DFT results

wurtzite aluminum nitride (P6$_{3}$mc, hexagonal), point defect Cr$_{Al}$, charge-neutral, N↑ − N↓ = 3 | HSE (remark: from a small supercell, whose images affect the defect strongly; the force constants are rough) | on-site force constant of Cr (softest direction): 17.0 eV/Å² | on-site force constant of Cr (intermediate direction): 18.0 eV/Å² | on-site force constant of Cr (stiffest direction): 22.3 eV/Å²